When Mn2CrCGe in I4/mcm, no. 140 is calculated with PBEsol (remark: doubtful), the cell volume per atom is 10.7 A^3/atom.
When Ti5C3Si2 in C2/m, no. 12 is calculated with r2SCAN, the cell volume per atom is 12.4 A^3/atom.